Computed values

compound	symmetry	system	theory	calculated band gap [eV]	experimental value
ZnPtO3 (zinc platinum oxide)	Cmcm	external pressure of 6 GPa	RPBE	1.22	-
SnSi5	P3m1	-	AM05	0.00	-
Al3P2As	P3m1	-	GW (G₀W₀@PBE)	1.96	-
KLaTe2 (potassium lanthanum telluride)	R-3m	-	HSE06@PBE	2.27	-
Ni7Al2Si2 (nickel aluminum silicide)	P-6m2	-	vdW-DF	0.00	-
InGa2AlO6 (indium gallium aluminum oxide)	R3	under biaxial strain of +1.2% in the (0001) plane	HSE06@PBE	4.12	-
zinc-blende AlP	F-43m	+1.12% shear strain between [110] and [001]	DFT (r2SCAN)	1.88	unstrained AlP (zinc blende, F-43m): band gap 2.43 eV (298 K)
pyrite-type RuS2	-	-	HSE03	1.32	band gap 1.4 eV
PbCaZr2O6	Cmmm	-	DFT (PBEsol)	2.81	-
ordered Sn0.5Si0.5C	P3m1	+3% [1-100] uniaxial strain	DFT (PBEsol)	0.71	-
Al3B4N7	Cm	external pressure of 2 GPa	vdW-DF-C09	2.71	-
KNaSe	P4/nmm	-	DFT (r2SCAN)	2.54	-